Simulation summary

compound, theory, remark, net magnetic moment μ [μ_B/atom]
orthorhombic neodymium sesquisulfide, HSE06+D3, 4f moments left out, 0.00